Compound; Functional; Remark; Material density [g cm⁻³]; E-modulus [GPa]; Mean cationic coordination number ⟨CN⟩; avg. bond length [Å]; ΔE_form [eV atom⁻¹]
melt-quenched amorphous La2O3-doped ZrO2 (23.5 mol% La2O3); r²SCAN+rVV10; a learned potential made the glass; 5.711; 110; 6.53; 2.276; -3.71